HSE06 hybrid DFT run on wurtzite AlN [P63mc], Cl on N's site, charge -1, spin 1/2, about Cs symmetry, nucleus: Cl with 4 Al at 2.10 to 2.36 Å, part of the defect, 2.31 Å from the atom with the most spin (remark: the isotropic part lacks core polarization; in a test radical the isotropic part was over 25% off the all-electron value) finished: principal ³⁵Cl hyperfine value (smallest in size) = -1.77 MHz, principal ³⁵Cl hyperfine value (middle in size) = -12.4 MHz, principal ³⁵Cl hyperfine value (largest in size) = 12.6 MHz
HSE06 hybrid DFT run on 4H-SiC, Cl_{C}, 4H polytype, charge 0, spin 1/2, on the hexagonal site of C, about Cs symmetry, nucleus: Cl with 3 Si at 2.20 to 2.51 Å, part of the defect, 2.51 Å from the atom with the most spin (remark: the isotropic part lacks core polarization; in a test radical the isotropic part was over 25% off the all-electron value) finished: principal ³⁵Cl hyperfine value (smallest in size) = 40.0 MHz, principal ³⁵Cl hyperfine value (middle in size) = 40.0 MHz, principal ³⁵Cl hyperfine value (largest in size) = 46.7 MHz